DFT results

- Ga dangling bond back-bonded to three N atoms near the Al2O3/Al0.25Ga0.75N(0001) interface, 0.9 Å into the Al0.25Ga0.75N from interface 1, the Ga face, (0001), of Al0.25Ga0.75N against Al2O3, total charge 0, reaction: Ga• + HF → Ga-F + H: RPBE + transition-state theory with a kT/h prefactor (remark: one path at one site in one model; the released atom ends up bonded, not free; not checked against measurements) log10 of the reverse-reaction rate per second with zero-point vibrational energy correction, 125 °C 8.0, log10 of the reverse-reaction rate per second with zero-point vibrational energy correction, 400 °C 10.2
- Mo6LiS8 (No. 148), r2SCAN lattice parameters and atomic positions: PBEsol + Boltzmann transport with a constant relaxation time (remark: the same calculation in r2SCAN missed its lab check on Hall coefficients for a constant mean free path) 295 K ordinary Hall coeff. (low field, B along a, − for electrons, + for holes) 1.47 ×10⁻¹⁰ m³/C, normal Hall coefficient at 295 K in a weak magnetic field parallel to c (negative for n-type conduction) -0.326 ×10⁻¹⁰ m³/C, orientationally averaged weak-field ordinary Hall coefficient at 295 K 0.873 ×10⁻¹⁰ m³/C